Calculations on monoclinic Ga₃AlN₃As (space group Pm) with r2SCAN meta-GGA yield a calculated band gap of 0.00 eV.
With SCAN, we obtain for V2MnSn5Si (space group C2) a density of states within about 0.2 eV of the Fermi level of 0.509 states/eV per atom, a spin polarisation near the Fermi level of -7.24 % and a largest spin moment on one atom of 3.634 μB.
Calculations on rhombohedral BN (at 6 gigapascals) with optB88-vdW yield an electron effective mass of 0.47 electron masses.
Calculations on tetragonal Ta-Cu compound Ta₃Cu₅ (space group P4/mmm) with r2SCAN meta-GGA yield a density of 12.75 g/cm³, a mean distance to the nearest neighbour of 2.619 Å, a lattice constant a of 2.764 Å, a lattice constant c of 14.67 Å and a mean distance from the Ta site to its first shell of neighbours of 2.847 Å.
Calculations on trigonal Co-Cu compound Co₂Cu₇ (space group P3̄1m) with DFT (PBEsol) yield a bulk modulus of 182 GPa.
Calculations on orthorhombic manganese hafnium molybdenum oxide Mn₂HfMoO₈ (space group Cmmm) with DFT (PBEsol) (remark: without LO-TO splitting) yield a highest zone-center phonon of 751 cm⁻¹.
Calculations on trigonal cesium potassium phosphide CsK₅P₂ (space group P3m1) with HSE06 hybrid DFT yield a formation energy of -0.21 eV per atom.
With HSE06 hybrid DFT, we obtain for Ba2SnTe3 (space group P-3m1) a calculated band gap of 1.92 eV.